DFT results

compound  theory  remark  activation energy for penetration of the sheet from the site where it lands [eV]
Pd adatom on freestanding h-BN monolayer with a B vacancy, biaxially stretched by 6%  rev-vdW-DF2 on r2SCAN+rVV10 geometries  not checked against measurements; leaving the opening costs more  0.60